DFT results

DFT (r2SCAN) gives the (001) surface plane of orthorhombic Zn<sub>9</sub>Pd<sub>2</sub>Y<sub>3</sub> (Immm) a surface energy of 1.27 J/m2. r2SCAN+rVV10 gives orthorhombic CuKS (Pnma) a formation energy of -0.83 eV/atom. r2SCAN+DMFT at 600 K with a fixed double counting, paramagnetic, with an assumed rate for phonons gives tetragonal Al<sub>2</sub>CoMn (I4/mmm) (double counting: fixed, bands: r2scan, kelvin: 600) a resistivity at 600 K by DMFT of 91 μΩ cm and a paramagnet's Seebeck coefficient at 600 K by DMFT of -8 μV/K. DFT (r2SCAN) gives rhombohedral In<sub>2</sub>Zn<sub>2</sub>O<sub>5</sub> (R3m) a net magnetic moment of 0.00 μB/atom. isotropic Eliashberg theory in r2SCAN gives rhombohedral Pd<sub>7</sub>Ba<sub>2</sub> (R-3m) a superconducting temperature by isotropic Eliashberg theory in r2SCAN, with any correction for spin-orbit coupling of 0.0 K. r2SCAN+U gives Sr2CuTeO6 (I4/m) a formation energy of -2.12 eV/atom. r2SCAN+rVV10 predicts that the (110) surface of Sc3PbO (Pm-3m) has a surface energy of 1.21 J/m2. r2SCAN+rVV10 gives CaB2C6 (P6/mmm) a formation energy of -0.21 eV/atom. r2SCAN+rVV10, with HSE06's ε∞ predicts that orthorhombic AlGd<sub>3</sub>O<sub>6</sub> (Cmc2<sub>1</sub>) has a highest vibration at Γ, with the longitudinal shift of 797 cm⁻¹. hybrid DFT (HSE06) predicts that orthorhombic Lu<sub>2</sub>CaO<sub>4</sub> (Pnma) has a calculated band gap of 5.34 eV. r2SCAN+U predicts that MgGaTi(PO4)3 (R3c) has a volume of 11.8 Å³/atom. DFT (r2SCAN) gives tetragonal Cu<sub>4</sub>YSi<sub>3</sub> (P4/mmm) a product of λ and the phonons' mean square energy of 208 meV² and a logarithmic mean energy of the phonons that couple in r2SCAN, with any correction for spin-orbit coupling of 20.2 meV. hybrid DFT (HSE06) gives cubic IrSbTe (P2<sub>1</sub>3) a calculated least direct gap of 1.60 eV. hybrid DFT (HSE06) gives rhombohedral PrKTe<sub>2</sub> (R-3m) (remark: 4f levels left out) a calculated band gap of 1.87 eV. DFT (r2SCAN) predicts that the (001) surface plane of monoclinic sodium hexafluorochromate(III) (Na<sub>3</sub>CrF<sub>6</sub>) (P2<sub>1</sub>/c) has a surface energy of 0.57 J/m2. r2SCAN+DMFT at 600 K with a fixed double counting gives monoclinic Co<sub>2</sub>Mg<sub>3</sub>Nd<sub>4</sub> (P2/m) (remark: with mostly assumed scattering) a paramagnet's electronic thermal conductivity at 600 K by DMFT of 16.5 W/(m K). r2SCAN+rVV10 predicts that Sc3P2 (Pnma) has a density of 3.48 g/cm³, an energy above competing phases of -22 meV/atom, a cohesive energy of 5.39 eV/atom and a states at Fermi level of 0.51 per eV per atom. strained cells' stresses (r2SCAN) gives antifluorite magnesium germanide a longitudinal modulus, as AMSET was given it of 122 GPa. DFT (r2SCAN) predicts that triclinic Al<sub>13</sub>Fe<sub>2</sub> (P-1) has a volume of 14.9 Å³/atom. r2SCAN, for the best-conducting or the mean polarisation gives cubic InNi<sub>2</sub>O<sub>4</sub> (Fd-3m) an energy of the lowest plasmon for the best-conducting or the mean polarisation of 1.14 eV. DFT (r2SCAN) predicts that tetragonal Tl<sub>2</sub>AgLa (I4/mmm) has a formation energy of -0.36 eV/atom. hybrid DFT (HSE06) predicts that NaGd4S5 (Immm) has a calculated band gap of 0.00 eV. DFT (r2SCAN) gives tetragonal Ir<sub>3</sub>YP (P4/nmm) a highest vibration at Γ, without the longitudinal shift of 505 cm⁻¹, a lowest optical vibration of 65 cm⁻¹ and a frequency of Y in step with its own copies of 133.8 cm⁻¹. TASK gives orthorhombic Ti<sub>2</sub>CdO<sub>5</sub> (Cmcm) a calculated excess of the least direct gap over the band gap in TASK of 0.11 eV. DD-r2SCANH with spin-orbit coupling gives orthorhombic CuNa<sub>2</sub>P (Cmcm) a calculated band gap of 1.38 eV. DFT (r2SCAN) predicts that hexagonal MoTiC<sub>2</sub> (P6<sub>3</sub>/mmc) has a volume of 10.1 Å³/atom. strained cells' levels (r2SCAN, without spin-orbit coupling) gives tetragonal BeMgGe<sub>2</sub>As<sub>4</sub> (I-4) a holes' deformation potential of 2.2 eV. Meep, on r2SCAN predicts that cubic WTi (Fd-3m) has a contrast of the mask's dense lines of 91.3 % and a mask's difference in best focus between two pitches of 14.3 nm. DFT (r2SCAN) gives Ce4C2Cl5 (Immm) a formation energy of -1.92 eV/atom. r2SCAN+rVV10, averaged at 300 K predicts that tetragonal CdTl<sub>2</sub>GeTe<sub>4</sub> (I-42m) has a mean hole mass of 0.45 mₑ. DFT (r2SCAN) predicts that tetragonal In<sub>4</sub>PtLi (I4/mcm) has a formation energy of -0.42 eV/atom. DFT (r2SCAN) gives SrW4O12 (Im-3m) a formation energy of -2.49 eV/atom.